DFT results

According to RPBE//r2SCAN+rVV10, the reaction H(surface) + 1/2 F2(g) → F(surface) + 1/2 H2(g) on Ge(111), H-capped at every top Ge atom, with F in place of 0.8 H per nm² (periodic surface cell, 1.25 nm² in area) (remark: r2SCAN+rVV10 missed its lab check on metals) has a mean ΔE_rxn from zero up to this coverage of -3.04 eV.